AlNi2V [P4/mmm], (1 1 0)-oriented surface, 3.7-Å-thick slab by DFT (LDA) → mean density of states in a window of roughly ±0.2 eV centred on E_F 1.083 states/eV per atom, spin polarization P close to the Fermi level 6.11 %, largest single-site spin moment (m_max) 0.634 μB
YCoGe2 [Cmcm] by DFT-PBEsol → mean density of states in a window of roughly ±0.2 eV centred on E_F 0.487 states/eV per atom
AgPdSc [I4mm] by DFT-HSE06 → mean density of states in a window of roughly ±0.2 eV centred on E_F 0.501 states/eV per atom, average Fermi velocity 5.152 10⁵ m/s
In3CuRh2La3 [P-62m], (10-10)-oriented surface, 19.5-Å-thick slab by HSEsol → mean density of states in a window of roughly ±0.2 eV centred on E_F 0.482 states/eV per atom
YMg5Ca2 [I4/mmm], (1 0 0)-oriented surface, 13.3-Å-thick slab by DFT-PBEsol (remark: doubtful) → mean density of states in a window of roughly ±0.2 eV centred on E_F 0.749 states/eV per atom
Ba6PtNi [P-31c], (10-10) surface, 13.2 Å film by DFT-r2SCAN → mean density of states in a window of roughly ±0.2 eV centred on E_F 0.830 states/eV per atom
Pt5MoV4 [P4/mmm], (1 1 0)-oriented surface, 7.6-Å-thick slab by DFT-r2SCAN → mean density of states in a window of roughly ±0.2 eV centred on E_F 1.083 states/eV per atom
Ag5Al, (11-20) film, about 9 Å thick ({110} on the underlying cubic axes), with Pd for the outermost Ag by DFT-PBEsol → mean density of states in a window of roughly ±0.2 eV centred on E_F 0.379 states/eV per atom